anatase TiO2 with beryllium replacing 1 of the titanium atoms and 1 beryllium interstitial in every 8 formula units, relaxed to zero stress, lowest-energy configuration sampled, SG P1, axes as in ideal anatase, a ≤ b by LDA (remark: the same calculation in r2SCAN+rVV10 missed its lab check; the cell is polar, so this may be a frozen ferroelectric's response) -> relative weight of the soft mode in the phonon part of the permittivity (E ∥ c) 0.16